Computed values

Q: What does HSE06@PBE give for SnGeSi₂O₈ (#1)?
A: The calculated lowest direct band-gap energy E_dir is 4.817 eV.

Task: estimate the revPBE result for GeSi₇ (#121).
Answer: calculated lowest direct band-gap energy E_dir 0.775 eV

Q: What does HSE06 hybrid DFT give for AlScYN₃ (#156) (uniaxially strained by -1.2% along [1-100])?
A: The calculated lowest direct band-gap energy E_dir is 2.500 eV.

Q: What does r2SCAN meta-GGA give for ZnMg₂O₃ (#187) ((0001) biaxial strain, ε = +0.5%)?
A: The calculated lowest direct band-gap energy E_dir is 2.978 eV.